Within PET-MAD-S 1.6 (machine-learned potential), ordered In0.25Ga0.75As0.5Sb0.5 (Fmm2) is found to have a Voigt–Reuss–Hill shear modulus of 31.29 GPa, a VRH Young's modulus of 78.47 GPa, a highest zone-center phonon frequency of the computed cell of 237.9 cm^-1, a mixing enthalpy with respect to P-4m2 Ga2AsSb and P-4m2 In2AsSb of 10.48 meV/atom, an isotropic Poisson ratio (VRH) of 0.254 and a Vickers hardness (empirical model) of 4.725 GPa. Within DFT-PBEsol, the (001) surface of Ti4Pd (I4/mmm) (8.5 Å film) is found to have an electronic density of states near the Fermi level (within about 0.2 eV) of 1.232 states/eV per atom. Within r2SCAN+D3(BJ), Hf2NbSnS8 (P2/m) is found to have an electronic density of states near the Fermi level (within about 0.4 eV) of 0.268 states/eV per atom. Zr substituting for Ga in zinc-blende GaN (F-43m) (1 in 16) was studied in AM05 (remark: doubtful), where its ΔE_sub equals 0.18 eV. Within r2SCAN+D3(BJ)-ATM, Fr2MoOCl5 (I4mm) is found to have a hole effective mass (harmonic mean over directions) of 3.696 mₑ and a largest on-site spin moment of 0.466 μB. BaPdAg2(11-20) (R-3m) (4.6 Å thick film) was studied in HLE17, where its workfunction equals 2.79 eV. Within DFT-HSE06, Cs2CdAsH (P21/m) is found to have a heat of formation of -0.35 eV per atom. Within DFT-PBEsol, Ca3AuSn3Ge2(10-10) (P-62m) (19.6 Å thick film) is found to have an electronic density of states near the Fermi level (within about 0.2 eV) of 0.388 states/eV per atom. Ba3SrAg (Pm-3m) was studied in DFT-PBEsol, where its bulk modulus K equals 15 GPa. Within DFT-r2SCAN, Sn substituting for V in A15 V3Pd (Pm-3n) (1 in 24) is found to have a ΔE_sub of 0.04 eV. Within DFT-PBEsol, a (100) film of Sr2ZnPAs (thickness ≈ 14 Å, indices referred to the ordered cell, Sb substituted for the outermost P) is found to have an electronic density of states near the Fermi level (within about 0.2 eV) of 0.279 states/eV per atom. Ti2Mo2Ru (I4/mmm) was studied in PET-MAD-S 1.6 (machine-learned potential), where its lowest zone-center optical phonon frequency (negative if imaginary) equals 115.4 cm^-1. Within r2SCAN+rVV10, a neutral Ga vacancy (V_Ga) in BaGa2Si2 (Cmcm) (30 atoms/cell) is found to have an electronic density of states near the Fermi level (within about 0.4 eV) of 0.236 states/eV per atom. A neutral Al vacancy (V_Al) (site 2 of 2) in Zn3Al2Te6 (R3) (33 atoms per supercell, pure elements as reference) was studied in MACE-MPA-0 (machine-learned potential), where its defect formation energy equals 3.02 eV. Within r2SCAN+rVV10, In incorporated on the Zn sublattice (In_Zn) (site 2 of 2) in BeZnTe2 (Cm) (1 of 8 replaced) is found to have a ΔE_sub of 1.63 eV. Within DFT-PBEsol, Rb2CuAuCl6(100) (I4/mmm) (10.5 Å thick film) is found to have a specific surface energy of 0.14 J/m^2. Within DFT-HSE06, BaSrMgAs2(100) (Cmc21) (9.0 Å thick film) is found to have a computed minimum direct energy gap of 1.111 eV. Within DFT-PBEsol, Ba2SrIn (I-4) (remark: without LO-TO splitting) is found to have a top zone-centre optical mode of 96 cm^-1. Within DFT-HSE06, V5Mo2(100) (C2/m) (4.5 Å thick film) is found to have an electronic density of states near the Fermi level (within about 0.2 eV) of 0.806 states/eV per atom. The (010) surface of Zr5In (Cmmm) (20.4 Å film) was studied in DFT (LDA) (remark: doubtful: it includes the strain energy of another functional's geometry), where its specific surface energy equals 1.91 J/m^2. Within r2SCAN+SOC, the (11-20) surface of CaPdCuGa (R3m) (8.6 Å film) is found to have a workfunction of 3.91 eV. Ni6CuAl5 (C2/m) was studied in HSEsol+SOC, where its electronic density of states near the Fermi level (within about 0.4 eV) equals 0.372 states/eV per atom. Within BEEF-vdW, Ca6Sn2NF (Fm-3m) is found to have a volume per atom of 24.3 Å³/atom. Zr incorporated on the In sublattice (Zr_In) in A15 Nb3In (1 of 8 replaced) was studied in HISS, where its electronic density of states near the Fermi level (within about 0.4 eV) equals 0.872 states/eV per atom.